{"formula": "a single Rh adatom on Ta(110)", "xc": "transition-state theory on PBEsol with r2SCAN+rVV10's prefactor", "remark": "the same calculation in r2SCAN+rVV10 missed its lab check on barriers", "rate per path of hopping in the easiest direction (25 °C) [s⁻¹]": 37, "rate per path of hopping in the easiest direction (100 °C) [s⁻¹]": 5000, "rate per path of hopping in the easiest direction (250 °C) [s⁻¹]": 1.4e+06, "rate per path of hopping in the easiest direction (400 °C) [s⁻¹]": 3e+07}
{"formula": "isolated Mg atom adsorbed on the bare Ta termination of θ-TaN(0001)", "xc": "transition-state theory on RPBE with rev-vdW-DF2's prefactor", "remark": "the same calculation in r2SCAN+rVV10 missed its lab check on barriers; only a scale, as the barrier is under 3 kT", "rate per path of hopping in the easiest direction (250 °C) [s⁻¹]": 1.8e+11, "rate per path of hopping in the easiest direction (400 °C) [s⁻¹]": 3.4e+11}
{"formula": "a single Pt adatom on Pt(100)", "xc": "transition-state theory on PBEsol with r2SCAN+rVV10's prefactor", "remark": "the same calculation in r2SCAN+rVV10 missed its lab check on barriers", "rate per path of hopping in the easiest direction (25 °C) [s⁻¹]": 3.7e-08, "rate per path of hopping in the easiest direction (100 °C) [s⁻¹]": 0.00035, "rate per path of hopping in the easiest direction (250 °C) [s⁻¹]": 12, "rate per path of hopping in the easiest direction (400 °C) [s⁻¹]": 3800}
{"formula": "a single Ru adatom on Cu(100) with Pd in a quarter of its top layer", "xc": "transition-state theory on PBEsol with r2SCAN+rVV10's prefactor", "remark": "not checked against measurements; the added element's arrangement is assumed", "rate per path of hopping in the easiest direction (25 °C) [s⁻¹]": 0.00011, "rate per path of hopping in the easiest direction (100 °C) [s⁻¹]": 0.24, "rate per path of hopping in the easiest direction (250 °C) [s⁻¹]": 1500, "rate per path of hopping in the easiest direction (400 °C) [s⁻¹]": 200000}
{"formula": "a single Ru adatom on Co(0001) with a quarter monolayer of O", "xc": "transition-state theory on r2SCAN+rVV10", "remark": "not checked against measurements; functionals disagree on its spin; the added element's arrangement is assumed; the prefactor is assumed, and may be tenfold off", "rate per path of hopping in the easiest direction (25 °C) [s⁻¹]": 1e+06, "rate per path of hopping in the easiest direction (100 °C) [s⁻¹]": 2.9e+07, "rate per path of hopping in the easiest direction (250 °C) [s⁻¹]": 1.5e+09, "rate per path of hopping in the easiest direction (400 °C) [s⁻¹]": 1.4e+10}
{"formula": "lone Co ad-atom on Pd(111)", "xc": "transition-state theory on RPBE with PBEsol's prefactor", "remark": "the same calculation in r2SCAN+rVV10 missed its lab check on barriers; the slab's magnetism may be an artefact; only a scale, as the barrier is under 3 kT", "rate per path of hopping in the easiest direction (250 °C) [s⁻¹]": 2.2e+11, "rate per path of hopping in the easiest direction (400 °C) [s⁻¹]": 4e+11}
{"formula": "one Ir atom adsorbed on bare β-Mo₂N-type tetragonal W₂N(001)", "xc": "transition-state theory on RPBE with rev-vdW-DF2's prefactor", "remark": "the same calculation in r2SCAN+rVV10 missed its lab check on barriers; the adatom is metastable, as it's lower once it enters or rearranges the surface; the surface is metastable, as it has a lower form", "rate per path of hopping in the easiest direction (25 °C) [s⁻¹]": 4.9e-14, "rate per path of hopping in the easiest direction (100 °C) [s⁻¹]": 6.3e-09, "rate per path of hopping in the easiest direction (250 °C) [s⁻¹]": 0.0042, "rate per path of hopping in the easiest direction (400 °C) [s⁻¹]": 7.1}
{"formula": "a single Ru adatom on Ru(0001) with In in a quarter of its top layer", "xc": "transition-state theory on RPBE with PBEsol's prefactor", "remark": "not checked against measurements; the added element's arrangement is assumed", "rate per path of hopping in the easiest direction (25 °C) [s⁻¹]": 5.1e-10, "rate per path of hopping in the easiest direction (100 °C) [s⁻¹]": 1.2e-05, "rate per path of hopping in the easiest direction (250 °C) [s⁻¹]": 1.2, "rate per path of hopping in the easiest direction (400 °C) [s⁻¹]": 730}